DFT results

Calculations on interstitial chlorine in monoclinic zirconium(IV) oxide (Δμ_i = 0 for all elements, relative to the elemental phases) with hybrid DFT (HSE06) (remark: a lower state may be missing; not checked against measurements) yield a ΔE_f(q = +3) with the Fermi energy at the VBM of -0.13 eV.

With r²SCAN with HSE06 band edges + a polaron self-interaction correction, we obtain for antimony substituting for sulfur in S3SeZn4 in P-43m, cubic (ordered alloy, under the most favorable growth conditions for the defect, Δμ_Sb = -0.15 eV and Δμ_S = -1.97 eV relative to the elemental phases) (remark: not checked against measurements) a ΔE_f(q = 0) with the Fermi energy at the VBM of 1.45 eV.

With r²SCAN+rVV10 with HSE06 band edges, we obtain for rhodium substituting for aluminum in cubic aluminium antimonide (under the most favourable growth conditions for the dopant, Δμ_Rh = -1.83 eV and Δμ_Al = -0.48 eV relative to the elemental phases) (remark: not checked against measurements) a ΔE_f(q = +2) with the Fermi energy at the VBM of 2.68 eV, a ΔE_f(q = +1) with the Fermi energy at the VBM of 2.79 eV, a ΔE_f(q = 0) with the Fermi energy at the VBM of 3.35 eV, a ΔE_f(q = -1) with the Fermi energy at the VBM of 4.29 eV, a ΔE_f(q = -2) with the Fermi energy at the VBM of 5.69 eV and a ΔE_f(q = -3) with the Fermi energy at the VBM of 7.89 eV.

Calculations on potassium substituting for gallium in alpha-gallium sesquioxide (under the most favourable growth conditions for the dopant, Δμ_K = -2.65 eV and Δμ_Ga = -3.53 eV relative to the elemental phases) with r²SCAN with HSE06 band edges (remark: not converged with the cell's size; not checked against measurements) yield a ΔE_f(q = -2) with the Fermi energy at the VBM of 10.22 eV.

With r²SCAN with HSE06 band edges, we obtain for antimony substituting for aluminum in magnesium aluminium oxide spinel in Fd-3m, cubic (under the most favourable growth conditions for the dopant, Δμ_Sb = -0.42 eV and Δμ_Al = -5.13 eV relative to the elemental phases) (remark: an unsure finite-size correction; not checked against measurements) a ΔE_f(q = +2) with the Fermi energy at the VBM of -4.79 eV, a ΔE_f(q = -3) with the Fermi energy at the VBM of 22.78 eV, a ΔE_f(q = -4) with the Fermi energy at the VBM of 29.81 eV and a formation energy (E_F = E_g/2) of 2.40 eV.

With hybrid DFT (HSE06), we obtain for interstitial manganese in Al7N8Sc in Cm, monoclinic (ordered structure, atoms exchanged with the bulk elements) (remark: a lower state may be missing; a hybrid suits this metal reservoir poorly; not checked against measurements) a ΔE_f(q = -1) with the Fermi energy at the VBM of 10.49 eV.

With r²SCAN+rVV10 with HSE06 band edges, we obtain for hydrogen substituting for sulfur in Ge4SSe3 in P-1, triclinic (ordered alloy, under the most favorable growth conditions for the defect, Δμ_H = -0.71 eV and Δμ_S = -0.6 eV relative to the elemental phases) (remark: not checked against measurements) a ΔE_f(q = +1) with the Fermi energy at the VBM of 1.87 eV, a ΔE_f(q = 0) with the Fermi energy at the VBM of 2.70 eV, a ΔE_f(q = -1) with the Fermi energy at the VBM of 3.35 eV and a formation energy (E_F = E_g/2) of 2.59 eV.

With r²SCAN+rVV10 with HSE06 band edges, we obtain for tungsten substituting for lead in rock-salt lead monoselenide (under the most favourable growth conditions for the dopant, Δμ_W = 0 eV and Δμ_Pb = -0.41 eV relative to the elemental phases) (remark: not checked against measurements) a ΔE_f(q = +4) with the Fermi energy at the VBM of 1.02 eV, a ΔE_f(q = +3) with the Fermi energy at the VBM of 1.28 eV, a ΔE_f(q = +2) with the Fermi energy at the VBM of 1.54 eV, a ΔE_f(q = +1) with the Fermi energy at the VBM of 1.95 eV and a formation energy (E_F = E_g/2) of 2.26 eV.

With r²SCAN with HSE06 band edges, we obtain for aluminum substituting for magnesium in MgSe4Zn3 in P-43m, cubic (ordered alloy, under the most favorable growth conditions for the defect, Δμ_Al = -0.07 eV and Δμ_Mg = -1.24 eV relative to the elemental phases) (remark: not checked against measurements) a ΔE_f(q = +1) with the Fermi energy at the VBM of -1.88 eV and a formation energy (E_F = E_g/2) of -0.56 eV.

With r²SCAN with HSE06 band edges + a hydrogenic model with r²SCAN's band mass, we obtain for interstitial potassium in zinc-blende ZnSe (optimal growth conditions for doping, K at -1.4 eV on a chemical-potential scale where the pure element is 0) (remark: a lower state may be missing; not checked against measurements) a ΔE_f(q = 0) with the Fermi energy at the VBM of 3.83 eV.

With r²SCAN+rVV10 with HSE06 band edges, we obtain for interstitial cobalt in CdMg3Te4 in P-43m, cubic (ordered alloy, under the most favorable growth conditions for the defect, Δμ_Co = 0 eV relative to the elemental phase) (remark: a lower state may be missing; not checked against measurements) a ΔE_f(q = +2) with the Fermi energy at the VBM of -0.30 eV, a ΔE_f(q = +1) with the Fermi energy at the VBM of 0.37 eV, a ΔE_f(q = 0) with the Fermi energy at the VBM of 2.85 eV, a ΔE_f(q = -1) with the Fermi energy at the VBM of 5.15 eV, a ΔE_f(q = -2) with the Fermi energy at the VBM of 8.45 eV and a formation energy (E_F = E_g/2) of 1.75 eV.

Calculations on interstitial Si in Dy2O3 in Ia-3 (in the growth that favours it most, with chemical potentials relative to the elements of 0 eV for Si) with r²SCAN with HSE06 band edges (remark: a lower state may be missing; the guest's 4f shell is frozen; not checked against measurements) yield a ΔE_f(q = +1) with the Fermi energy at the VBM of 0.47 eV.